Crystal, Symmetry, Case, Method, Largest atomic spin magnetic moment [μ_B]
monoclinic CsCr5Se8, C2/m, pressurized to 0.5 GPa, HSE06, 3.210